First-principles data

Q: What does DFT (r2SCAN) give for the (001) surface plane of Ti7P4 [C2/m] (terminated by Ti over Ti and P and, on the other side, terminated by Ti over TiP)?
A: The average surface energy is 1.93 J/m² and the half the trace of the mean surface stress tensor (tensile positive) is 2.5 N/m.

Task: estimate the r²SCAN+rVV10 result for the (100) surface plane of La6P3SeS2 [C2/m] (terminated by La2PS over La2PS and, on the other side, terminated by La2PSe over La2PS).
Answer: average surface energy 0.81 J/m² and half the trace of the mean surface stress tensor (tensile positive) 1.1 N/m

Task: estimate the r²SCAN+rVV10 result for the (110) surface plane of CdZnSn2As4 [I-4] (terminated by As over CdSn and, on the other side, terminated by ZnSnAs2 over As).
Answer: average surface energy 0.73 J/m² and half the trace of the mean surface stress tensor (tensile positive) 0.6 N/m

Q: What does DFT (r2SCAN) give for the (100) surface plane of Ba2MgSeO6 [Fm-3m] (terminated by MgSeO4 over O and, on the other side, terminated by O over 2 Ba)?
A: The average surface energy is 1.04 J/m², the occupied surface-state energy relative to the VBM is 0.75 eV and the half the trace of the mean surface stress tensor (tensile positive) is 1.7 N/m.

Q: What does DFT (r2SCAN) give for the (001) surface plane of Sr2LaSbO6 [P21/c] (terminated by O over O and LaSb and, on the other side, terminated by O over 2 Sr, O, 2 O, LaSb, 2 O, O, 2 Sr, O and O)?
A: The average surface energy is 1.05 J/m², the occupied surface-state energy relative to the VBM is 0.29 eV, the unoccupied surface-state depth (Ec − Ess) is 1.09 eV and the half the trace of the mean surface stress tensor (tensile positive) is 0.8 N/m.

Task: estimate the r²SCAN+U result for the (110) surface plane of GaV3O8 [Cm] (terminated by O over O, V and O and, on the other side, terminated by O over O and Ga).
Answer: average surface energy 0.65 J/m² and half the trace of the mean surface stress tensor (tensile positive) 1.3 N/m

Q: What does r²SCAN+U give for the (1-11) surface plane of SnW3(PO4)6 [P1] (terminated by O over O and O and, on the other side, terminated by 2 O over O)?
A: The average surface energy is 0.96 J/m², the unoccupied surface-state depth (Ec − Ess) is 0.29 eV and the half the trace of the mean surface stress tensor (tensile positive) is 1.6 N/m.

Q: What does DFT (r2SCAN) give for the (210) surface plane of Ge7Si9 [Pm] (terminated by Ge7Si9 over Ge7Si9)?
A: The average surface energy is 1.44 J/m² and the half the trace of the mean surface stress tensor (tensile positive) is 0.3 N/m.

Q: What does DFT (r2SCAN) give for the (110) surface plane of Al8SbAs7 [F-43m] (terminated by Al4As4 over Al4SbAs3 and, on the other side, terminated by Al4SbAs3 over Al4As4)?
A: The average surface energy is 0.79 J/m², the unoccupied surface-state depth (Ec − Ess) is 0.26 eV and the half the trace of the mean surface stress tensor (tensile positive) is 0.6 N/m.

Task: estimate the DFT (r2SCAN) result for the (10-12) surface plane of LaAgZnAs2 [P3m1] (terminated by As over Zn and, on the other side, terminated by As over Ag).
Answer: average surface energy 0.57 J/m² and half the trace of the mean surface stress tensor (tensile positive) 0.1 N/m

Q: What does DFT (r2SCAN) give for the (011) surface of CdGeAsP [I212121] (ending in half a plane of As over Cd)?
A: The average surface energy is 0.70 J/m², the unoccupied surface-state depth (Ec − Ess) is 0.30 eV and the half the trace of the mean surface stress tensor (tensile positive) is 2.1 N/m.

Q: What does DFT (r2SCAN) give for the (10-10) surface of SrGaAl [P-6m2] (ending in half a plane of Sr over Ga and, on the other side, ending in half a plane of Sr over Al)?
A: The average surface energy is 1.14 J/m² and the half the trace of the mean surface stress tensor (tensile positive) is -0.2 N/m.

Task: estimate the r²SCAN+U result for the (10-11) surface of CaMgMnF6 [P-31c] (ending in F (out of MgF) over F, Mn and MgF and, on the other side, ending in F over Mg (out of MgF) and F).
Answer: average surface energy 0.64 J/m², occupied surface-state energy relative to the VBM 0.70 eV, unoccupied surface-state depth (Ec − Ess) 0.17 eV and half the trace of the mean surface stress tensor (tensile positive) 0.1 N/m

Task: estimate the DFT (r2SCAN) result for the (101) surface of ThSi [Pnma] (ending in Th over Th and, on the other side, ending in Th over Si).
Answer: average surface energy 1.39 J/m² and half the trace of the mean surface stress tensor (tensile positive) 1.7 N/m

Q: What does DFT (r2SCAN) give for the (001) surface plane of Mg3Au2Sn [P4/mmm] (terminated by Mg over Au, Mg and Au and, on the other side, terminated by Sn over Mg)?
A: The average surface energy is 0.64 J/m² and the half the trace of the mean surface stress tensor (tensile positive) is 0.1 N/m.

Task: estimate the DFT (r2SCAN) result for the (11-20) surface plane of SbB2O4F [P32] (terminated by F (out of OF) over B (out of SbB2), O, Sb, half a plane of O and O and, on the other side, terminated by F over half a plane of O, B, BO, Sb, OF, SbB (out of SbB2), O, O, O (out of OF) and 2 O).
Answer: average surface energy 0.36 J/m², unoccupied surface-state depth (Ec − Ess) 0.82 eV and half the trace of the mean surface stress tensor (tensile positive) -0.2 N/m

Q: What does DFT (r2SCAN) give for the (10-10) surface of CaCu5-type LaCu5 [P6/mmm] (ending in Cu over 2 Cu and, on the other side, ending in LaCu over Cu)?
A: The average surface energy is 1.22 J/m² and the half the trace of the mean surface stress tensor (tensile positive) is 1.7 N/m.

Q: What does DFT (r2SCAN) give for the (100) surface of Mn3AlC [Pm-3m] (ending in Mn2C over MnAl and, on the other side, ending in MnAl over Mn2C)?
A: The average surface energy is 1.67 J/m² and the half the trace of the mean surface stress tensor (tensile positive) is 2.0 N/m.

Task: estimate the DFT (r2SCAN) result for the (001) surface plane of defect chalcopyrite manganese gallium selenide (terminated by half a plane of Ga over 2 Se).
Answer: average surface energy 0.75 J/m², occupied surface-state energy relative to the VBM 0.29 eV, unoccupied surface-state depth (Ec − Ess) 0.92 eV and half the trace of the mean surface stress tensor (tensile positive) 0.6 N/m

Task: estimate the r²SCAN+rVV10 result for the (01-12) surface of LaY2ScSe6 [R3] (ending in 2 Se over La and, on the other side, ending in Se over Se and Y).
Answer: average surface energy 0.60 J/m² and half the trace of the mean surface stress tensor (tensile positive) 0.3 N/m

Q: What does DFT (r2SCAN) give for the (10-11) surface plane of LiGaGe [P63mc] (terminated by Ga over LiGe and, on the other side, terminated by Li over Ga)?
A: The average surface energy is 0.89 J/m² and the half the trace of the mean surface stress tensor (tensile positive) is 0.8 N/m.

Q: What does DFT (r2SCAN) give for the (100) surface plane of IrCuZn2 [P4/mmm] (terminated by IrZn over CuZn and, on the other side, terminated by CuZn over IrZn)?
A: The average surface energy is 1.89 J/m² and the half the trace of the mean surface stress tensor (tensile positive) is 2.4 N/m.

Task: estimate the DFT (r2SCAN) result for the (001) surface plane of Al2AsP [P-4m2] (terminated by half a plane of Al over P and, on the other side, terminated by half a plane of Al over As).
Answer: average surface energy 1.35 J/m², unoccupied surface-state depth (Ec − Ess) 0.30 eV and half the trace of the mean surface stress tensor (tensile positive) -0.2 N/m

Q: What does DFT (r2SCAN) give for the (110) surface plane of Fe5B3 [I4/mcm] (terminated by half a plane of B over 2 Fe and, on the other side, terminated by half a plane of B over Fe4B2)?
A: The average surface energy is 2.90 J/m² and the half the trace of the mean surface stress tensor (tensile positive) is 3.4 N/m.